Crystal  Space group  Case  experiment  Method  Remark  Result
(2×1) oxygen-covered Mo(110) surface (½ ML in threefold sites)  -  reaction Ru(dmbd)(CO)3 → C9H9O3Ru* + H* (by C-H scission, on the surface's metal atoms; Ru(dmbd)(CO)3 = tricarbonyl(2,3-dimethylbutadiene)ruthenium), 1.12 nm² supercell  -  r2SCAN+rVV10  this method missed its lab check on barriers  transition-state energy referenced to the reactants at infinite separation -0.52 eV
gaseous GeMe3(OCH2CF3)  -  name: trimethyl(2,2,2-trifluoroethoxy)germane  -  ωB97M-V//ωB97X-D3(BJ)  the ion is at best metastable  excess-electron orbital weight outside the occupied free-atom shells (relaxed anion) 6 %; RMS radius of the excess-electron orbital in the relaxed anion 2.1 angstrom
amorphous 2:1:1 indium-gallium-zinc oxide  -  O atom (bonded to 1 In, 1 Ga and 1 Zn; 2.46 Å from the defect) at interstitial H (charge -1; as H on metal; nearest metals In at 1.8 Å, In at 1.9 Å, Ga at 2.8 Å, In at 3.4 Å and Ga at 3.5 Å)  -  HSE06 on r2SCAN geometries  such values missed their lab check; a learned potential made the glass; usually not the lowest form at this charge  oxygen-17 quadrupolar coupling C_Q 4.27 MHz
gas-phase dissociative ionization e⁻ + ZrCl3(NHMe) → ZrCl3 + NHMe⁺ (rearranged) + 2 e⁻  -  -  -  CCSD(T)//ωB97X-D3(BJ)  not checked against measurements  Eth (thermochemical, 0 K) 10.07 eV
decomposition of adsorbed Al(N(CH3)2)2I to adsorbed Al(N(CH3)2)2 and adsorbed I on γ-TiAl(110) with Al termination  -  -  -  harmonic transition-state theory on RPBE//rev-vdW-DF2  -  log10 kf(200 °C) in s⁻¹ 10.5; log10 kf(300 °C) in s⁻¹ 10.9; log10 kf(400 °C) in s⁻¹ 11.1; log10 of the reverse rate constant in s⁻¹ at 300 °C, per site at unit coverages 9.5; log10 of the reactive sticking probability at 300 °C 0.0
amorphous SiO2 surface with an OH density of 4.1 nm⁻²  -  reaction O-H* + MoCp2H2 → O-MoH(C5H5)2* + H2 (MoCp2H2 = bis(cyclopentadienyl)dihydridomolybdenum) at a full inhibitor layer of bis(dimethylamino)dimethylsilane (bound by SiMe2(NMe2)2 + H* → SiC4H12N* + C2H7N; 2.1 per nm²), 10 Pa gas pressure, 1.45 nm² cell  -  transition-state theory on HSE06-D3(BJ)//r2SCAN+rVV10  not checked against measurements; one patch of a glass that a learned potential made; the separated products may be too high; the slab has a lower form; with estimated vibrations  EA (Arrhenius) for volatile product desorption at 250 °C 0.08 eV; log10 of the rate coefficient for desorption of the gaseous product in s⁻¹ at 250 °C 11.5
metathesis reaction SiCl(CH3)3 + AlCl3 → SiCl2(CH3)2 + Al(CH3)Cl2 in the gas phase  -  -  -  PW6B95-D3(BJ)//ωB97X-D3(BJ)  not checked against measurements  activation enthalpy at 298 K relative to the separated reactants on the singlet surface 116.1 kJ/mol
monoclinic HfO2 (P21/c) with 6.25% of its metal sites occupied by Si and 1.56% of its O sites empty, the vacancies being uncompensated  -  zero external stress, random alloy modelled by one Hf30Si2O63 SQS  -  HSE06 on r2SCAN+rVV10 geometries  not checked against measurements  calculated band gap (counting any defect levels) 4.0 eV
wurtzite ZnO  P63mc  Mn migration by the interstitial mechanism, path: the lowest for long-range travel, charge +2  -  r2SCAN  a rival form or path lies close; the supercell may bias an open shell's anisotropy; not checked against measurements  strain derivative of the migration barrier for biaxial strain in the (001) plane (tensile positive) -12 meV/%; (∂Em/∂ε)_min over orientations, uniaxial stress along [100], tension positive -38 meV/%; maximum strain derivative of the migration barrier over orientations, uniaxial stress along [100] (tensile strain positive) 18 meV/%
amorphous form of InGaZnO4  -  Ga atom (bonded to 4 O; 3.57 Å from the defect) at an O vacancy (charge 0; the missing O was bonded to 1 Ga and 2 Zn; nearest metals Ga at 1.5 Å, Zn at 1.5 Å, Zn at 2.2 Å, Ga at 3.2 Å and Ga at 3.6 Å)  -  r2SCAN  such values missed their lab check; a learned potential made the glass  quadrupole interaction constant C_Q of the ⁷¹Ga nucleus 21.1 MHz; electric field gradient asymmetry parameter 0.20
bare Mo(110) versus amorphous SiO2 with 4.1 OH per nm²  -  initial uptake of tricarbonyl(trimethylenemethane)ruthenium after the inhibitor 3-hexyne (100 Pa; a full layer wherever it stays), precursor at 10 Pa  -  transition-state theory on r2SCAN+rVV10 (no better than guessing on published processes)  this method missed its lab check on sticking probabilities; first steps on ideal surfaces, not a film's selectivity; one patch of a glass that a learned potential made; the limits are for a further step that takes 1 s or no time; the reference surface relaxed to a lower form; the slab has a lower form; this approach missed its lab check on selectivity; uptake on Mo(110) is rough  lower estimate of log10 of the relative uptake rate, Mo(110) vs. SiO2, at T = 250 °C -11.7; lower estimate of log10 of the relative uptake rate, Mo(110) vs. SiO2, at T = 350 °C -10.0; upper limit of the common logarithm of the uptake rate on Mo(110) divided by that on SiO2, 250 °C -10.2; upper limit of the common logarithm of the uptake rate on Mo(110) divided by that on SiO2, 350 °C -6.7
tetragonal (P42/nmc) Hf0.5Zr0.5O2 with Y on 12.5% of the cation sites, Ge on 6.25% of the cation sites and compensating vacancies on 3.12% of the O sites  -  stress-free, one quasi-random Hf13Zr13Y4Ge2O62 cell  -  PBEsol  the same calculation in r2SCAN+rVV10 missed its lab check  tr(ε^S)/3 (static, relative) 37.0; lowest principal static dielectric constant at constant strain 33.5; middle eigenvalue of the static dielectric tensor at fixed strain 36.5; maximum principal value of the clamped static dielectric tensor (constant strain) 41.1
Y3In5  Cmcm  r2SCAN structure, axes b < a < c  -  PBEsol  -  ballistic conductance per unit area across the (111) plane 0.315 ×10¹⁵ S/m²
W on Ga's site with added H near the interface of amorphous Al2O3 on amorphous InGa3Zn2O8  -  0.6 Å into the amorphous InGa3Zn2O8 from interface 1  -  HISS  one site in one model; includes a wider rearrangement of the stack; not checked against measurements  energy released on binding a free H atom, with the defect in charge state +2 both before and after 2.61 eV; energy released on binding a free H atom, with the defect in charge state +1 both before and after 2.69 eV
initially clean Si(100)-p(2×2) with buckled dimers after adsorption of 6.8 H atoms per nm²  -  reaction H(g) → H(surface), 1.18 nm² surface cell  -  RPBE//r2SCAN+rVV10  r2SCAN+rVV10 missed its lab check on metals  mean ΔE_rxn from zero up to this coverage -3.17 eV
amorphous In-Ga-Zn oxide (In:Ga:Zn = 1:1:2)  -  O atom (bonded to 2 Ga and 1 Zn; to 1 In, 2 Ga and 1 Zn without the defect; 2.76 Å from the defect) at interstitial H (charge -1; as a hydroxyl; nearest metals Ga at 2.4 Å, In at 2.6 Å, Zn at 2.9 Å, Ga at 3.1 Å and Ga at 3.3 Å)  -  r2SCAN  not checked against measurements; a learned potential made the glass; metals trap two of the electrons, and in HSE06 such forms are almost never as stable as charge +1; includes a lasting rearrangement of the glass; without the cell's charged background, about 0.2 eV higher per unit of positive charge; with the core hole its sign may differ  initial-state O 1s binding energy relative to the average for oxygen in the defect-free film 0.24 eV; O 1s binding energy shift in the initial-state approximation, relative to the same atom without the defect -0.54 eV
the gas-phase dissociation WO(OH)⁻ → W(OH) + O⁻  -  -  -  ωB97M-V//ωB97X-D3(BJ)  not checked against measurements; a ground state's spin is unsure  0 K dissociation energy 7.50 eV
diamond-cubic Ge  Fd-3m  Co on Ge's site, in its lowest form at each charge  Ge (Fd-3m): defect level above the valence band = 0.25 eV (for Co, acceptor, first level)  HSE06  -  charge-state transition level (-/0) referenced to the VBM 0.10 eV; pressure derivative of the (0/-1) level position above the valence-band maximum 6 meV/GPa; linear pressure coefficient of E_CBM − ε(0/-1) 45 meV/GPa
gas-phase reaction Si(CH3)3(OCH3) + cyclo[OSiH2OSiH2OSiH2OSiH2] → Si(CH3)3(OSiH2OSiH2OSiH2OSiH2OCH3)  -  second reactant: a molecular model of a siloxane ring of four Si; surface modeled: silica  -  r2SCAN-D4//ωB97X-D3(BJ)  not checked against measurements  activation enthalpy at 298 K relative to the separated reactants on the singlet surface 100.4 kJ/mol
cubic BAs  -  Ni in an interstitial position, growth conditions chosen to minimise the dopant's formation energy, Ni chemical potential -0.82 eV referenced to the element  -  r2SCAN with HSE06 band edges  a lower state may be missing; the defect may not keep this charge in a larger cell; not checked against measurements  E_form at the VBM (q = +2) 4.04 eV
hcp Ru(0001)–Cl–Ru(0001) junction with 3.5 Cl atoms per nm²  -  from bottom to top, no twist between close-packed directions  -  r2SCAN  an idealized interface; a lower structure may exist  ⟨q_Bader⟩ of interlayer Cl -0.51 e; closest Cl-Ru approach 2.36 angstrom
face-centered cubic Rh  -  C_i diffusion, path: the lowest for long-range travel  -  RPBE  the same calculation in PBEsol missed its lab check  migration volume ΔVm = ∂Em/∂P 3.2 Å3; strain derivative of the migration barrier for biaxial strain in the (111) plane (tensile positive), minimum over orientations -216 meV/%; dE_m/dε for in-plane biaxial strain, (111) plane (ε > 0 in tension, max. over orientations) -22 meV/%; strain coefficient of the migration energy under uniaxial tension along [100] -19 meV/%
freestanding anatase (I41/amd) TiO2 (112) slab with 6 cation layers  -  each surface carrying 1 added NH3 per 29 Å²  -  PBEsol on r2SCAN+rVV10 geometries  not checked against measurements  surface formation energy (mean of both faces, relative to the crystal and free NH3 at 0 K) 0.2 J/m^2; average adsorption energy E_ads per NH3 molecule, referenced to the clean slab (negative if favourable) -1.258 eV
non-crystalline In-Ga oxide of metal composition In:Ga = 1:2  -  Ga atom (neighbours O at 1.80, 1.90, 1.96 and 2.24 Å; nearest metal Ga at 2.68 Å; 1.64 Å from the defect) with the most spin in its sphere at an O vacancy (charge +1; the missing O was bonded to 3 Ga; nearest metals Ga at 1.6 Å, Ga at 1.9 Å, Ga at 2.2 Å, In at 3.2 Å and Ga at 3.7 Å)  -  HSE06 on r2SCAN geometries  a learned potential made the glass; this form is never the stable one in HSE06  site-projected s spin magnetisation (PAW sphere) 0.081 electrons; p component of the local spin magnetization in the PAW sphere 0.088 electrons; spin-up minus spin-down d occupation in the atom's PAW sphere 0.014 electrons
non-crystalline In-Zn oxide of metal composition In:Zn = 1:5  -  O atom (of a hydroxyl; neighbours Zn at 1.98 Å (which has 4 O), Zn at 2.00 Å (4 O), Zn at 2.13 Å (4 O); H at 0.968 Å; 0.97 Å from the defect) at interstitial H (charge +1; as a hydroxyl; nearest metals Zn at 2.5 Å, Zn at 2.5 Å, Zn at 2.6 Å, Zn at 2.7 Å and Zn at 2.8 Å)  -  r2SCAN  such values missed their lab check; a learned potential made the glass; includes a lasting rearrangement of the glass  oxygen-17 quadrupolar coupling C_Q -6.87 MHz; electric field gradient asymmetry parameter 0.10
the reaction SiI3N(C(CH3)(NCH(CH3)2))(CH(CH3)2)* → SiI2N(C(CH3)(NCH(CH3)2))(CH(CH3)2)* + I* on Ni-terminated δ-Ni2Si(100) (axes b < a < c)  -  -  -  harmonic transition-state theory on r2SCAN+rVV10//rev-vdW-DF2  the same calculation in rev-vdW-DF2 missed its lab check on barriers; further bonds break past the saddle  log10 of the reverse rate constant in s⁻¹ at 300 °C, per site at unit coverages -8.3; log10 of the reactive sticking probability at 300 °C 0.0
B-Ta2O5  C2/c, no. 15  Br dopant on an O site, Wyckoff position 4e, coordinated by 2 Ta at 1.91 Å on average  -  r2SCAN with HSE06 band edges  this method missed its lab check on levels  zero-phonon line for electron capture in charge state +3 3.75 eV; relaxation energy E_rel (electron capture, initial charge +3) 2.29 eV; avg. phonon energy (e⁻ capture at q = +3) 54 meV; Huang–Rhys factor (lower bound) for electron capture in the +3 charge state 42.7; classical energy barrier to non-radiative electron capture by the defect in charge state +3 0.23 eV; luminescence band width at room temperature for capture of an electron by the defect with charge +3 0.94 eV
amorphous 1:4:1 indium-gallium-zinc oxide  -  In atom (neighbours O at 2.14, 2.15, 2.16, 2.22 and 2.23 Å; nearest metal Ga at 3.00 Å; 4.3 Å from the defect) at an O vacancy (charge +1; the missing O was bonded to 1 In and 2 Ga; nearest metals In at 1.2 Å, Ga at 2.6 Å, Ga at 3.1 Å, Ga at 3.3 Å and Zn at 3.4 Å)  -  r2SCAN  a learned potential made the glass; this form is never the stable one in HSE06  site-projected s spin magnetisation (PAW sphere) 0.002 electrons; p component of the local spin magnetization in the PAW sphere 0.000 electrons; spin-up minus spin-down d occupation in the atom's PAW sphere 0.001 electrons
Mg in place of one W atom 1.2 Å below the Si-terminated tetragonal WSi2(112) surface  -  Mg relaxes off the site  -  r2SCAN+rVV10 on rescaled rev-vdW-DF2 geometries  the same calculation in rev-vdW-DF2 missed its lab check on pure metals  Mg_W defect formation energy with chemical potentials from solid Mg and solid W 1.98 eV; segregation energy relative to the equivalent site 5.1 Å below the surface (negative if this site is favored) -0.52 eV
Si0.5Ge0.5(100)-(2×1) with one H per dimer atom  -  etch step H(g) → H (on its neighbour Si), with the surface's Si-Si parted (the first reaction of H• near the Ge-Si dimer bond of (*Ge)2(*SiH)GeH), 1.22 nm² surface cell  -  rev-vdW-DF2//r2SCAN+rVV10  not checked against measurements; one random arrangement of the alloy  E(product) − E(separated reactants) -1.13 eV
gaseous Ge(O)Me2⁻  -  doublet, anion of: dimethyloxogermanium  -  ωB97X-D3(BJ)  -  zero point energy (ZPE) 2.008 eV
alpha-Al2O3  R-3c, no. 167  In dopant on an Al site, charge +1, spin 1/2, about C1 symmetry, nucleus: Al with 6 O at 1.82 to 1.96 Å, 1.95 Å from the atom with the most spin  -  HSE06  the isotropic part lacks core polarization  ²⁷Al isotropic hyperfine coupling constant -10.7 MHz; axial part b of the aluminum-27 hyperfine interaction (A∥ = A_iso + 2b) 0.71 MHz